Simulation summary

[PBEsol] rhombohedral scandium indium aluminum nitride Sc2InAl2N5 [No. 166]: harmonic average of the effective mass of holes over crystal directions = 0.609 m₀, Hill shear modulus = 148.6 GPa, VRH-averaged elastic modulus E = 364.2 GPa, elastic stiffness c11 = 434.1 GPa, elastic stiffness c12 = 128.3 GPa
[r2SCAN+SOC] LiCu2VS3Se [Cm] (remark: doubtful): harmonic average of the effective mass of holes over crystal directions = 0.814 m₀